DFT results

W (Pm-3n), Br trapped at a vacancy, the lowest of the inequivalent W sites, Br next to 10 W by r2SCAN -> shortest bromine-tungsten distance 2.53 Å, Br–vacancy distance (vacancy on the nearest ideal W site) 0.53 Å